We ran r²SCAN on trigonal cesium vanadium molybdenum oxide (CsVMo2O8) (space group P-3m1) (2 GPa) and found that its largest atomic spin magnetic moment is 1.573 μB.
When Mg2Cu3O5 (space group Imm2) is calculated with GGA-PBE, the largest atomic spin magnetic moment is 0.660 μB.
We ran GGA-PBE on cubic Li-Ni-In compound Li2NiIn (space group P-43m) and found that its largest atomic spin magnetic moment is 0.000 μB.
When MgAg2VF7 (space group Imma) is calculated with PBE+U, the largest atomic spin magnetic moment is 1.900 μB.
We ran GGA-PBE on an isolated sheet of VSeTe and found that its largest atomic spin magnetic moment is 1.059 μB.
When tetragonal strontium ruthenium niobium oxide (Sr2RuNbO6) (space group P4/mmm) is calculated with HSE, the largest atomic spin magnetic moment is 0.854 μB.
We ran r²SCAN on tetragonal sodium gadolinium oxide (NaGdO2) (space group I41/amd) and found that its largest atomic spin magnetic moment is 6.868 μB.
When tetragonal vanadium oxide (VO2) (space group I4/mmm) is calculated with HSE, the largest atomic spin magnetic moment is 0.820 μB.
We ran GGA-PBE on orthorhombic Li-Pd-Ni compound Li2Pd3Ni3 (space group Pbam) and found that its largest atomic spin magnetic moment is 0.640 μB.
We ran r²SCAN on orthorhombic barium scandium cobalt oxide (Ba2Sc2CoO6) (space group Fmmm) and found that its largest atomic spin magnetic moment is 2.330 μB.
When monoclinic magnesium chromium iron oxide (Mg2Cr3FeO8) (space group C2/m) is calculated with PBE+U, the largest atomic spin magnetic moment is 4.300 μB.
We ran PBE+U on monoclinic sodium lithium chromium oxide (NaLi3Cr2O6) (space group P2/c) and found that its largest atomic spin magnetic moment is 2.120 μB.
When orthorhombic cesium vanadium tungsten oxide (CsVW2O9) (space group Cccm) is calculated with PBE+U, the largest atomic spin magnetic moment is 0.000 μB.
We ran PBE+U on triclinic barium yttrium iron oxide (BaYFe4O7) (space group P1) and found that its largest atomic spin magnetic moment is 4.180 μB.
Experiment gives NaFeO2 (β, Pna21) an ordered moment of 4.2 μB (for Fe, 290 K). We ran HSE on rhombohedral sodium iron oxide (NaFeO2) (space group R-3m) (ferromagnetic (10-11) planes stacked antiferromagnetically) and found that its largest atomic spin magnetic moment is 0.913 μB.
When rhombohedral Mn2TeSe (space group R-3m) (+4.5% [11-20]/[0001] shear strain) is calculated with GGA-PBEsol, the largest atomic spin magnetic moment is 3.877 μB, the strain energy per atom is 5.158 meV per atom and the shear stress is 1.810 GPa.
Measurements on Fe (Fm-3m) find an ordered moment of 0.7 μB (fcc, for Fe, metastable fcc phase). When fcc Fe is calculated with GGA-PBEsol (remark: not the ground state), the largest atomic spin magnetic moment is 0.454 μB.
We ran r²SCAN on monoclinic calcium lanthanum vanadium oxide (Ca2LaVO6) (space group P21/c) and found that its largest atomic spin magnetic moment is 0.000 μB.
We ran GGA-PBE on NaFe3AlSi (space group Immm) and found that its largest atomic spin magnetic moment is 2.200 μB.
We ran GGA-PBE on orthorhombic scandium iron germanide (Sc3Fe4Ge4) (space group Immm) and found that its largest atomic spin magnetic moment is 1.900 μB.
When tetragonal calcium titanium vanadium oxide (Ca2TiVO6) (space group P4/mmm) (4.5 GPa) is calculated with GGA-PBEsol (remark: doubtful), the largest atomic spin magnetic moment is 0.284 μB.
When rhombohedral gadolinium thallium germanide (Gd2Tl15Ge2) (space group R-3m) is calculated with PBE+U, the largest atomic spin magnetic moment is 7.040 μB.
When Zr2V3N5 (space group R-3m) is calculated with LDA (remark: doubtful), the largest atomic spin magnetic moment is 0.000 μB.
We ran GGA-PBE on orthorhombic vanadium iron nickel phosphide (VFe2NiP2) (space group Pmc21) and found that its largest atomic spin magnetic moment is 2.380 μB.